Computed values

Crystal & System & Functional & Remark & O 1s XPS binding energy shift (initial-state approximation) referenced to the mean of all O sites in the defect-free film [eV] & Initial-state oxygen 1s core-electron binding energy minus that of the same atom without the defect [eV] \\
\hline
glassy InGaZnO4 & O atom (bonded to 1 In, 1 Ga and 1 Zn; to 1 In, 1 Ga and 2 Zn without the defect; 2.93 Å from the defect) at an O vacancy (charge +2; the missing O was bonded to 1 Ga and 2 Zn; nearest metals Zn at 2.3 Å, Zn at 3.0 Å, Ga at 3.4 Å, Zn at 3.5 Å and Ga at 3.6 Å) & DFT (r2SCAN) & not checked against measurements; a learned potential made the glass; includes a lasting rearrangement of the glass; without the cell's charged background, about 0.2 eV higher per unit of positive charge; with the core hole its sign may differ & -0.18 & -0.72 \\